[LDA] ordered Cd0.75Zn0.25Te in Cm: hole mass (harmonic mean over directions) = 0.175 m_e
[r2SCAN] ordered In0.25Ga0.25Al0.5N in P3m1: hole mass (harmonic mean over directions) = 0.691 m_e